Simulation summary

## H-free a-SiO_xC_y with 9 at.% C (cell composition Si₄₂C₁₀O₆₄), one NO molecule, bottleneck geometry for a single cell: centre to nearest atom of the empty glass 2.82 Å, shortest guest–glass separation N···O 2.87 Å
r²SCAN on r²SCAN+rVV10 geometries results
remark: not checked against measurements; the glass is a bond-switching model; the search can miss sites where the gas takes an electron or reacts; what the saddle joins is unconfirmed; the top is approximate, as no saddle converged
barrier to permeation (highest point of the easiest path through the glass, relative to the free gas): -0.02 eV
barrier to diffusion (highest point of the easiest path through the glass, relative to the lowest site): 0.12 eV

## amorphous multicomponent oxide with In, Ga and Zn cations in a mole ratio of 3:1:1, In atom (bonded to 6 O at 2.08 to 2.35 Å), quenched structure 2, no defects
r²SCAN with semicore states results
remark: such values missed their lab check, which had only other elements; a learned potential made the glass; the sign means little, as η is near 1
quadrupole coupling C_Q of ¹¹⁵In: -224 MHz

## ClF3 adsorbed on Si(100)-(2×1), with one H on each dimer atom, coverage 0.85 per nm², reacted: split into Cl (on Si) and 3 × F (on Si), 3 Cl-F bonds opened
HSE06-D3//r²SCAN+rVV10 results
remark: not checked against measurements; other products may be lower
reactive adsorption energy from the gas (negative if exothermic): -10.94 eV

## indium monoarsenide, titanium-for-indium substitution (Ti_{In}), charge state +1, free-carrier scattering neglected, defect concentration 1 × 10²⁰ cm⁻³
PBEsol (partly with r²SCAN force constants) + T-matrix and Boltzmann transport results
remark: the same calculation in r2SCAN missed its lab check on dopants that give free carriers; the host's gap nearly or wholly closes in this functional
mean phonon-defect scattering rate from the mass change alone (0.5 THz): 0.025 ns⁻¹
mean phonon-defect scattering rate from the mass change alone (1 THz): 0.64 ns⁻¹
mean phonon-defect scattering rate from the mass change alone (1.5 THz): 11 ns⁻¹
mean phonon-defect scattering rate from the mass change alone (2 THz): 25 ns⁻¹

## aqueous [Ru(C₁₀H₁₂N₂O₈)(H₂O)]⁻ ion, octahedral, doublet, ligand bound by 2 amine N and 3 carboxyl O; ligand, in any protonation state: ethylenediaminetetraacetate
ωB97M-V/SMD//B3LYP-D4 with no outer waters results
intrinsic atomic orbital charge on Ru: 1.23 e
intrinsic atomic orbital charge on the ethylenediaminetetraacetate ligand: -2.30 e
intrinsic atomic orbital charge on the water ligand: 0.07 e
intrinsic atomic orbital charge on the most positive H: 0.421 e
spin population on Ru: 0.92

## an isolated pair of neutral Y and Mo atoms, lowest electronic state found, positive if the Mo end is positive
scalar-relativistic r²SCAN results
dipole moment (0.3 Å apart): -1.46 D
dipole moment (0.35 Å apart): 1.64 D
dipole moment (0.4 Å apart): 3.72 D
dipole moment (0.45 Å apart): 0.57 D
dipole moment (0.5 Å apart): 0.61 D
dipole moment (0.6 Å apart): 0.32 D

## bare Mo(110) slab, C atom (bonded to H, 2 C and Mo, and to Mo of the surface; C-C 1.43 to 1.48 Å, C-Mo 2.24 Å, C-surface Mo 2.32 Å) of intact adsorbed Mo(C6H6)2, coverage = 0.89/nm2
PBEsol ΔSCF on r²SCAN+rVV10 geometries results
remark: not checked against measurements; partly dissociated, with a bond stretched by over 18%; at best metastable, as a reacted form is lower
core-level C 1s binding-energy shift (relative to C bonded to H, 2 C and Mo in gaseous Mo(C6H6)2, after adding the adsorbate-free surface's work function): -0.53 eV

## reaction Ru(Me-amd)* + H* → Ru* + HMe-amd* on Ru/Si-terminated CsCl-type RuSi(110), HMe-amd: N,N'-dimethylacetamidine, Me-amd: N,N'-dimethylacetamidinate
harmonic transition-state theory on RPBE//rev-vdW-DF2 results
remark: only an estimate, as no saddle converged
log10 of the forward rate constant in s⁻¹ (200 °C, per site at unit coverages): -4.6
log10 of the forward rate constant in s⁻¹ (300 °C, per site at unit coverages): -1.8
log10 of the forward rate constant in s⁻¹ (400 °C, per site at unit coverages): 0.1
log10 of the backward rate constant in s⁻¹ (300 °C, per site at unit coverages): 4.3

## gaseous SbH2(tBu), name: (tert-butyl)dihydridoantimony
r²SCAN-D4//ωB97X-D3(BJ) results
remark: not checked against measurements
vertical ionization energy: 8.50 eV
adiabatic ionization energy: 8.05 eV

## tetragonal BaTiO3 (P4mm), H on O's site, on the 1b site with 2 Ti neighbours at a mean 2.05 Å
DFT-HSE06 results
remark: the perfect host is probably unstable at 0 K; the host's gap is unsure; this method missed its lab check
transition level above valence band (+1/0): 3.10 eV
transition level below conduction band (+1/0): 0.27 eV

## IGZO (R3m), iridium-for-indium substitution (Ir_{In})
DD-RSH-CAM results
emission width at 300 K (electron capture at charge +2): 0.65 eV

## fcc Rh Σ9 (221)[11̄0] symmetrical tilt grain boundary with Co impurity, Rh-site substitution at the site of greatest compression, GB area per solute 0.87 nm²
DFT-r2SCAN results
remark: this method missed its lab check
segregation energy from a substitutional site in bulk Rh (negative if bound): -0.08 eV

## Y-doped, O-deficient tetragonal ZrO₂ (P42/nmc) with Y on 6.25% of cation sites and compensating vacancies on 1.56% of O sites, Zr₃₀Y₂O₆₃ SQS supercell, one configuration, matched to the polar phase's (001) plane at +1% biaxial strain, own lowest-energy orientation
r²SCAN+rVV10 results
remark: this method missed its lab check
energy relative to the polar Pca21 film: 15.7 meV per formula unit

## H-covered Si(001)-(2×1) with rebonded SB step edges, apart from the reacting sites, reaction CH3* + H* → CH4(g) (recombinative desorption) at two neighbouring rebonded atoms at a step's foot (Ge-CH3 and Ge-H), periodic surface cell, 4.73 nm²
transition-state theory on rev-vdW-DF2//r²SCAN+rVV10 results
remark: r2SCAN+rVV10 missed its lab check on barriers; a state with two lone dangling bonds may have a lower, spin-polarized form
log10 of the rate constant of crossing the barrier in s⁻¹ (400 °C): -2.9
log10 of the rate constant of crossing the barrier in s⁻¹ (600 °C): 0.8
log10 of the rate constant of crossing the barrier in s⁻¹ (800 °C): 3.1
log10 of the rate constant of crossing the barrier in s⁻¹ (1000 °C): 4.7

## SiO₂ (amorphous, densified), one Cl2 molecule, energetically preferred site in one glass model, centered 2.48 Å from the nearest atom of the unperturbed network, closest approach Cl–O at 2.61 Å, guest at rest
r²SCAN+rVV10 results
remark: the glass is a bond-switching model; for the intact gas, which may also react with the glass
Bader charge of the molecule: -0.02 e
bond length in the molecule: 1.969 Å
largest displacement of an atom of the glass: 0.38 Å
strain energy of the glass: 0.31 eV

## nickel disilicide (Fm3̄m), suspended 1.97 nm diameter [110]-oriented nanowire, modeled as a periodic Ni₃₀Si₅₉ cell of 89 atoms
DFT-r2SCAN results
remark: this method missed its lab check on elements' work functions
work function: 4.59 eV